Calculated properties

Ni8AlP2 (space group Immm) by r2SCAN meta-GGA → mean Ni Bader volume 11.2 Å³, mean Al Bader volume 4.9 Å³, mean P Bader volume 12.6 Å³
Cu3Pd3Se8 (space group R-3m) by r2SCAN meta-GGA → Drude plasma frequency 2.67 eV, root-mean-square Fermi velocity 2.96 ×10⁵ m/s, λ × ρ_0 23.6 ×10⁻¹⁶ Ω m², lowest Drude plasma frequency 2.63 eV, maximum plasma frequency 2.68 eV, ρ × λ (best axis) 23.6 ×10⁻¹⁶ Ω m²
orthorhombic InBa₂O (space group #63) by r²SCAN+rVV10 → electric field gradient (EFG) V_zz at indium nuclei 11.2 ×10²¹ V/m², η_Q(In) 0.68, magnitude of the In quadrupole coupling constant 209 MHz, position of the highest-frequency peak in the indium NQR spectrum 33.5 MHz, electric field gradient (EFG) V_zz at oxygen nuclei -2.17 ×10²¹ V/m², η_Q(O) 0.58
hexagonal WTaGe (space group #189) by r2SCAN meta-GGA → heat of formation -0.16 eV/atom
trigonal MnNi₂F₆ (space group #162) by r²SCAN+U → electric field gradient (EFG) V_zz at nickel nuclei 0.102 ×10²¹ V/m², η_Q(Ni) 0.00, magnitude of the Ni quadrupole coupling constant 0.399 MHz, position of the highest-frequency peak in the nickel NQR spectrum 0.199 MHz, electric field gradient (EFG) V_zz at manganese nuclei -0.082 ×10²¹ V/m², η_Q(Mn) 0.00
monoclinic SrBaSiSe₄ (space group #11) by r²SCAN+rVV10 → electric field gradient (EFG) V_zz at barium nuclei -7.11 ×10²¹ V/m², η_Q(Ba) 0.21, magnitude of the Ba quadrupole coupling constant 40.6 MHz, position of the highest-frequency peak in the barium NQR spectrum 20.4 MHz, electric field gradient (EFG) V_zz at strontium nuclei 2.41 ×10²¹ V/m², η_Q(Sr) 0.72
monoclinic AlAg₃La₂ (space group #8) by r2SCAN meta-GGA → average volume per atom 24.2 Å^3/atom
monoclinic Pt₈YP₂ (space group #12) by r2SCAN meta-GGA → unscreened intraband plasma energy 3.72 eV, minimum unscreened ħω_p over polarizations 3.20 eV, lowest plasmon frequency 19.69 eV, −ε_1/ε_2 at 633 nm 0.13, total solar absorptance of an opaque surface 40 %, visible light transmittance of a 10 nm film 22 %
FeNi2Pt6 (space group P42/mnm) by r2SCAN meta-GGA → magnetization M 0.79 Bohr magnetons per atom
β-Nb₂CuO₆ by HSE06 hybrid DFT → theoretical minimum vertical gap between the valence and conduction bands 3.92 eV
hexagonal Al₃Cu₂PtZr₃ (space group #189) by r2SCAN meta-GGA → real part of the relative permittivity at 633 nm 1.5, imaginary part of the relative permittivity at 633 nm 21
orthorhombic CrBa₂O₄ (space group #62) by r²SCAN+U → mean Cr spin moment together with the spin it induces in its surroundings 2 Bohr magnetons